First-principles data

clean Ru(0001) surface, Br atom (bonded to 3 Ru of the surface) of adsorbed atomic Br, θ = 0.99 nm⁻² by r²SCAN+rVV10 => smallest r(Br–Ru) to a substrate atom 2.58 Å, longest adsorbate–surface Br–Ru bond 2.59 Å, height z (z = 0 at the top heavy atom of the adsorbate-free surface) 2.1 Å
clean RuAl(110), Br atom (bonded to 2 Ru of the surface) of reacted SiBr4 (split into BrSi (on Ru), 2 × Br (on Al and Ru) and Br (on Ru)), θ = 1.00 nm⁻² by r²SCAN+rVV10 (remark: other products may be lower) => smallest r(Br–Ru) to a substrate atom 2.51 Å, longest adsorbate–surface Br–Ru bond 2.57 Å, height z (z = 0 at the top heavy atom of the adsorbate-free surface) 2.2 Å